Simulation summary

According to HSE06 hybrid DFT, substitutional Bi on the Al site in cubic Ga3AlP4 [P-43m] (atomically ordered alloy) has a closest bismuth–phosphorus distance, charge state +2 of 2.57 Å, an off-centre displacement of the Bi atom at charge +2 of 0.00 Å, a closest bismuth–phosphorus distance, charge state +1 of 2.62 Å, an off-centre displacement of the Bi atom at charge +1 of 0.00 Å, a closest bismuth–phosphorus distance, charge state 0 of 2.68 Å and an off-centre displacement of the Bi atom at charge 0 of 0.01 Å.